First-principles data

InGaZnO₄ (amorphous, quench rate = 3 K/ps), O atom (neighbours Ga at 1.82 Å (which has 4 O), Ga at 1.89 Å (4 O), In at 2.24 Å (6 O); 1.53 Å from the defect) at an O vacancy (charge +2; the missing O was bonded to 2 Ga and 1 Zn; nearest metals Ga at 1.9 Å, Ga at 2.0 Å, Zn at 2.7 Å, Zn at 2.8 Å and Zn at 3.2 Å) by r²SCAN ΔSCF (remark: not checked against measurements; a learned potential made the glass; without the cell's charged background, about 0.2 eV higher per unit of positive charge) => ΔEB(O 1s) with respect to the pristine-film O average 0.62 eV